Calculated properties

Calculations on a Cl atom (bonded to Hf of the surface; accepting an H bond from O) of reacted SiMe2Cl2 (split into C2H6ClSi (on Hf and O) and Cl (on Hf)) on surface-hydroxylated m-HfO₂(1̄11) (2.3 OH_t and 2.3 OH_br per nm²) (surface coverage 0.76 nm⁻²) with PBEsol ΔSCF on r2SCAN+rVV10 geometries (remark: its lab check passed, but had no case like this; other products may be lower) yield an EB(Cl 2p3/2) (adsorbate-free surface E_vac = 0, calibrated to one experimental line) of 202.98 eV.
With r2SCAN ΔSCF on r2SCAN+rVV10 geometries, we obtain for a Cl atom (in Cl3Si; bonded to Si) of reacted SiCl4 (split into Cl3Si (on O and Ti) and Cl (on Ti)) on bare anatase TiO2(101) (coverage 0.86 per nm²) (remark: its lab check passed, but had no case like this; other products may be lower) an EB(Cl 2p3/2) (adsorbate-free surface E_vac = 0, calibrated to one experimental line) of 205.51 eV.